Simulation summary

r2SCAN meta-GGA run on CoGaRuSi (space group No. 216) finished: interband ε2 (0.5 eV) = 25, interband ε2 (0.75 eV) = 25, interband ε2 (1 eV) = 28, interband ε2 (1.25 eV) = 26, interband ε2 (1.5 eV) = 21, interband ε2 (2 eV) = 17
r2SCAN+rVV10 run on CrMnS4 (space group No. 12) finished: interband ε2 (0.5 eV) = 23, interband ε2 (0.75 eV) = 17, interband ε2 (1 eV) = 11, interband ε2 (1.25 eV) = 12, interband ε2 (1.5 eV) = 9.0, interband ε2 (2 eV) = 9.3
r2SCAN meta-GGA run on MgPd12Sc3 (space group No. 123) finished: interband ε2 (0.5 eV) = 48, interband ε2 (0.75 eV) = 19, interband ε2 (1 eV) = 10, interband ε2 (1.25 eV) = 11, interband ε2 (1.5 eV) = 14, interband ε2 (2 eV) = 22
r2SCAN meta-GGA run on AuGe2Ni (space group No. 164) finished: interband ε2 (0.5 eV) = 59, interband ε2 (0.75 eV) = 43, interband ε2 (1 eV) = 44, interband ε2 (1.25 eV) = 33, interband ε2 (1.5 eV) = 25, interband ε2 (2 eV) = 21
r2SCAN meta-GGA run on TaFe4Cu (space group F-43m) finished: interband ε2 (3 eV) = 16, interband ε2 (5 eV) = 11
r2SCAN meta-GGA run on Sc6Al2ON (space group Fm-3m) finished: interband ε2 (3 eV) = 12, interband ε2 (5 eV) = 6.9
r2SCAN meta-GGA run on PdSnTm (space group No. 189) finished: interband ε2 (0.5 eV) = 17, interband ε2 (0.75 eV) = 8.4, interband ε2 (1 eV) = 19, interband ε2 (1.25 eV) = 33, interband ε2 (1.5 eV) = 35, interband ε2 (2 eV) = 17
r2SCAN meta-GGA run on Ca4Ag3 (space group R-3m) finished: interband ε2 (3 eV) = 2.9, interband ε2 (5 eV) = 2.4
r2SCAN meta-GGA run on OSi10Sr10 (space group No. 71) finished: interband ε2 (3 eV) = 12, interband ε2 (5 eV) = 7.2
r2SCAN meta-GGA run on CoNi2Sn4 (space group C2/m) finished: interband ε2 (0.5 eV) = 48, interband ε2 (0.75 eV) = 26, interband ε2 (1 eV) = 24, interband ε2 (1.25 eV) = 25, interband ε2 (1.5 eV) = 22, interband ε2 (2 eV) = 20
r2SCAN meta-GGA run on Ge4PdRh3 (space group No. 6) finished: interband ε2 (0.5 eV) = 15, interband ε2 (0.75 eV) = 14, interband ε2 (1 eV) = 14, interband ε2 (1.25 eV) = 15, interband ε2 (1.5 eV) = 19, interband ε2 (2 eV) = 21
r2SCAN meta-GGA run on CuIn4S8Sb (space group No. 160) finished: interband ε2 (3 eV) = 6.0, interband ε2 (5 eV) = 11
r2SCAN meta-GGA run on Ca5Ni9P7 (space group No. 174) finished: interband ε2 (3 eV) = 9.9, interband ε2 (5 eV) = 6.8
r2SCAN+U run on Cu2FeO4 (space group No. 141) finished: interband ε2 (0.5 eV) = 5.2, interband ε2 (0.75 eV) = 1.5, interband ε2 (1 eV) = 2.3, interband ε2 (1.25 eV) = 2.4, interband ε2 (1.5 eV) = 1.4, interband ε2 (2 eV) = 2.2
r2SCAN meta-GGA run on Ti2RuPt5 (space group Pbam) finished: interband ε2 (3 eV) = 31, interband ε2 (5 eV) = 7.1
r2SCAN meta-GGA run on CaMg2Ag (space group Cmcm) finished: interband ε2 (0.5 eV) = 92, interband ε2 (0.75 eV) = 46, interband ε2 (1 eV) = 36, interband ε2 (1.25 eV) = 19, interband ε2 (1.5 eV) = 12, interband ε2 (2 eV) = 10